Simulation summary

- isolated Pd adatom on Ru(0001) at an A step (square microfacet): r2SCAN+rVV10 (remark: this method missed its lab check on barriers; the slab's magnetism may be an artefact) hopping barrier on the upper terrace 0.196 eV, hopping barrier along the step's foot 0.568 eV, barrier for descending the step by a hop, from its upper edge 0.700 eV, Ehrlich-Schwoebel barrier by a hop (descent saddle less terrace saddle) 0.491 eV
- isolated Mn adatom on Zn(0001) at an A step (square microfacet): r2SCAN+rVV10 (remark: this method missed its lab check on barriers; the adatom is metastable, as it's lower once it enters or rearranges the surface) hopping barrier on the upper terrace 0.081 eV, hopping barrier along the step's foot 0.117 eV, barrier for descending the step by a hop, from its upper edge 0.138 eV, Ehrlich-Schwoebel barrier by a hop (descent saddle less terrace saddle) 0.057 eV, barrier for descending the step by exchange, from its upper edge 0.081 eV, Ehrlich-Schwoebel barrier by exchange (descent saddle less terrace saddle) 0.000 eV